DFT results

compound & symmetry & system & theory & remark & result \\
\hline
β-gallium(III) oxide & - & Os on the Ga site, on the Ga site with 6 O neighbours at a mean 2.00 Å, net spin 2 μB at charge +1 and 1 μB at charge 0 & DD-r²SCAN & such barriers missed their lab check, and real ones can be far lower & classical barrier for electron capture at charge state +1 (configuration-coordinate diagram) 0.12 eV; non-radiative electron-capture barrier by Marcus theory, starting from charge state +1 0.11 eV \\
(110)Si/SiO2 structure & - & Si atom (bonded to 3 Si at 2.33 to 2.36 Å; 2.2 Å from the defect's centre; 2.9 Å into the Si from the interface) at a Si vacancy (charge -1; spin moment 1 μB; 2.9 Å into the Si from the interface) in a stack & r²SCAN ΔSCF on HSE06 geometries & atoms' shifts narrowly missed their lab check; one small model of the interface; the mean of any spin-split line; includes a move of the unpaired electrons, which photoemission may not show; the frozen core made Si's shifts 12% too large in test molecules & Si 2p core-level shift (CLS) referenced to the same atom in the defect-free cell -1.07 eV \\
amorphous Ga-Zn oxide (Ga:Zn = 5:1) & - & Ga atom (with a share of the trapped electrons; neighbours O at 1.90, 1.93 and 1.95 Å; nearest metal Ga at 2.41 Å; 3.92 Å from the defect) at interstitial H (charge -1; as a hydroxyl; nearest metals Zn at 2.5 Å, Ga at 2.5 Å, Ga at 2.6 Å, Ga at 2.6 Å and Ga at 2.8 Å) & HSE06 on r²SCAN geometries & such values missed their lab check; a learned potential made the glass; metals trap two of the electrons & ⁷¹Ga QCC (C_Q) -30.0 MHz; η_Q 0.26 \\
bare Cu2O(111) surface & - & surface O atom (bonded to Cu, and to C of the adsorbate; 1.3 Å above the adsorbate-free surface's top heavy atom) beside reacted 1,3-dimethylimidazol-2-ylidene (turned into C5H8N2O (with O from the slab, with no bond to the surface)), coverage 0.81 per nm² & PBEsol ΔSCF on r²SCAN+rVV10 geometries & its lab check passed, but had no case like this; another termination may be more stable; the surface is metastable, as it has a lower form; includes a rearrangement of the slab; other products may be lower & E_B(O 1s) (adsorbate-free surface E_vac = 0, calibrated to one experimental line) 537.42 eV; O 1s chemical shift referenced to the substrate's own O 1s line 1.41 eV \\
hexagonal La2O3 & P-3m1 & C on O's site, net spin 1 μB at charge +1 and 2 μB at charge 0, in a metastable form at charge +1 & DFT (r2SCAN) & one charge is never the lowest (negative U); a lower electronic state was found; such values missed their lab check & energy released on relaxing charge state +1 from the equilibrium geometry of charge state 0 to its own 0.67 eV; mean number of phonons emitted (Huang–Rhys factor) on relaxing in charge state +1 from the charge 0 geometry 20; ħΩ (charge +1, +1/0 configuration coordinate) 24 meV; energy released on relaxing charge state 0 from the equilibrium geometry of charge state +1 to its own 0.71 eV; mean number of phonons emitted (Huang–Rhys factor) on relaxing in charge state 0 from the charge +1 geometry 21; ħΩ (charge 0, +1/0 configuration coordinate) 25 meV \\
Ca/Zr co-substituted wurtzite AlN with cation-site fractions of 8.33% Ca and 8.33% Zr & - & (0001) film at -1% biaxial strain, one quasi-random Al40Ca4Zr4N48 cell, lowest unconstrained path found for polarization reversal in 48 formula units & DFT (r2SCAN) & not checked against measurements & activation barrier for ferroelectric switching 71.5 meV per formula unit \\
(-111)-oriented monoclinic ZrO2 after surface hydroxylation (4.5 × 10¹⁴ OH/cm² in bridging sites) & - & O atom (bonded to N, and to Zr of the surface) of intact adsorbed N2O, coverage 0.75 per nm² & r²SCAN ΔSCF on r²SCAN+rVV10 geometries & not checked against measurements & O 1s CLS in the initial-state approximation, relative to O bonded to N in isolated N2O molecules 0.47 eV \\
borosilicate glass with 4 B per 15 Si and one extra Ir atom & - & charge +2, Fermi level at mid-gap, mean over cells' lowest sites & DD-PBE0 on r²SCAN geometries & not checked against measurements; the glass is a bond-switching model & solution energy with a gas-phase Ir atom as reference 0.07 eV \\
CuAl2 & I4/mcm & Nb migration by the vacancy mechanism, on Al's site, paired with a vacancy of Al, rich limits set by the pure elements or spontaneous vacancies, ignoring other compounds & PBEsol on r²SCAN geometries & the same calculation in r2SCAN missed its lab check; diffusion in real samples may be far faster & activation energy for diffusion including vacancy formation in the copper-rich limit 1.93 eV; activation energy for diffusion including vacancy formation in the aluminum-rich limit 2.19 eV \\
cubic Mo (molybdenum) & Im-3m, no. 229 & Cu_Mo + H_i defect complex, 108-site supercell, 1.68 Å apart, sharing 2 host neighbours, H beside 3 Mo & DFT (r2SCAN) & not checked against measurements & binding energy of the complex (positive if association is favoured) 0.405 eV \\
polar orthorhombic (Pca21) Hf0.5Zr0.5O2 with Y on 12.5% of the cation sites and compensating vacancies on 3.12% of the O sites & - & clamped to the polar phase's (111) plane at -2% biaxial strain, in its own lowest orientation, one quasi-random Hf14Zr14Y4O62 cell & r²SCAN+rVV10 & - & average QTAIM atomic charge of Y 2.24 e; average QTAIM atomic charge of Hf 2.72 e; average QTAIM atomic charge of Zr 2.68 e; average QTAIM atomic charge of O -1.36 e \\
an O vacancy near the interface of amorphous Al2O3 on monolayer WSe2 & - & 1.7 Å into the amorphous Al2O3 from interface 1, at a site bonded to 3 Al & HSE06+D3(BJ) & one site in one model; one charge is only metastable; this method missed its lab check; includes rebonding & optical charge transition level from +1 to 0 with respect to the VBM of single-layer WSe2, positive upward 1.63 eV; E_rel (q: +1 → 0, after the vertical transition) 1.71 eV; total mass-weighted displacement, +1/0 7.1 amu^½ Å \\